Computed values

ZrTiO4 (I41/a), neutral O interstitial, 24-atom cell, from the pure elements by PBEsol -> defect formation energy 1.68 eV
cubic antiperovskite Na3OCl, Li(i)^{0} center, 35-atom cell, μ_i = μ_i(pure element) by r2SCAN (remark: doubtful: it includes the strain energy of another functional's geometry) -> defect formation energy 2.16 eV
C1 Si5 (P3m1), v(Si)^{0} center (site 1 of 5), supercell size: 24 atoms, chemical potential limit: Si-rich by LDA (remark: doubtful: it includes the strain energy of another functional's geometry) -> defect formation energy 2.30 eV
Co4 Nb1 Ta1 (F-43m), v(Ta)^{0} center, 24-atom cell, μ_i = μ_i(pure element) by PBEsol -> defect formation energy 2.58 eV
Al2 C1 S1 (Cm), v(Al)^{0} center (4-fold site), -1.6% biaxial epitaxial strain on (11-20) (ordered-phase indexing), 32-atom simulation cell, elemental phases as reference by SevenNet-l3i5+D3(BJ) (machine-learned potential) -> defect formation energy 4.32 eV
Ba1 Ga1 Li3 Te4 (P-43m), Te(Li)^{0} center, 36-atom cell, μ_i = μ_i(pure element) by SevenNet-0 (machine-learned potential) -> defect formation energy 1.40 eV
strontium lanthanum gallate (Imm2), Ga(Sr)^{0} center, (100) biaxial strain ε = -1.5%, 35-atom cell, relative to the pure elements by PBEsol -> defect formation energy 4.71 eV
Al4 Cu1 Ru1 (I422), Ru(Cu)^{0} center, 24-atom cell, μ_i = μ_i(pure element) by PET-OMat-S (machine-learned potential) -> defect formation energy -0.40 eV
Ca1 Cu4 Ge4 La1 (C2/m), v(Cu)^{0} center (site 2 of 2), 30-atom cell, μ_i = μ_i(pure element) by PBE -> defect formation energy 0.80 eV
C4 K1 La1 (C2), v(C)^{0} center (5-fold site), 24-atom cell, μ_i = μ_i(pure element) by PBE (remark: doubtful: it includes the strain energy of another functional's geometry) -> defect formation energy 2.42 eV
S1 Se1 W1 (P3m1), v(Se)^{0} center (site 4 of 4), 36-atom cell, μ_i = μ_i(pure element) by PBE+D3(BJ) -> defect formation energy 2.81 eV
As1 Ga6 P3 Sb2 (P1), v(Sb)^{0} center, 48-atom cell, μ_i = μ_i(pure element) by PBE (remark: doubtful: it relaxed to a cell whose proportions differ from the given one's by over 8%) -> defect formation energy 2.03 eV
As2 Ba1 Pd2 (P2/m), v(Ba)^{0} center, 30-atom cell, μ_i = μ_i(pure element) by rSCAN (remark: doubtful: it includes the strain energy of another functional's geometry) -> defect formation energy 3.94 eV
Ge3 N8 Si3 (P-6), Si(Ge)^{0} center, 28-atom cell, μ_i = μ_i(pure element) by PBEsol -> defect formation energy -2.43 eV
rutile-type vanadium(II) fluoride, Va(V)^{0} center, supercell size: 24 atoms, chemical potential limit: V-rich by PBE -> defect formation energy -0.86 eV
TiTaAl4 (Amm2), neutral Ta vacancy, 36-atom cell, from the pure elements by SCAN (remark: doubtful: it includes the strain energy of another functional's geometry) -> defect formation energy 1.12 eV
As1 B1 Ga1 P1 (R3m), B(P)^{0} center, 28-atom cell, μ_i = μ_i(pure element) by PBEsol -> defect formation energy 1.88 eV
Ge2 Se3 Sn4 Te3 (P3m1), v(Te)^{0} center (site 3 of 3), 36-atom cell, μ_i = μ_i(pure element) by PET-OMAD-S (machine-learned potential) -> defect formation energy 1.72 eV
Na2O (Fm-3m), neutral O vacancy, 48-atom cell, O-rich by r2SCAN (remark: doubtful) -> defect formation energy 5.33 eV
Ge1 Pd1 Pt1 (P1), v(Pt)^{0} center (site 2 of 3), 27-atom cell, μ_i = μ_i(pure element) by PBEsol -> defect formation energy 0.90 eV
rhombohedral LaGaO3 (R-3c), neutral Ga vacancy, 30-atom cell, from the pure elements by PBEsol -> defect formation energy 8.87 eV
Al6 Fe1 (Cmcm), B(i)^{0} center, supercell size: 28 atoms, chemical potential limit: Al-rich by WC (remark: doubtful: it includes the strain energy of another functional's geometry) -> defect formation energy 1.51 eV
Bi1 Ca6 Cl6 P1 (P4/mmm), P(Cl)^{0} center (site 3 of 3), 28-atom cell, μ_i = μ_i(pure element) by PBE -> defect formation energy 4.57 eV
Mg4 Na4 P1 Sb3 (Cm), Sb(P)^{0} center, 48-atom cell, μ_i = μ_i(pure element) by r2SCAN -> defect formation energy 0.00 eV